{"formula": "La3LuNi4Sn2", "sg": "Amm2", "xc": "MS0", "remark": "doubtful: it includes the strain energy of another functional's geometry", "energy of mixing from La2Ni2Sn and Lu2Ni2Sn in the P4/mbm structure [meV/atom]": 12.88}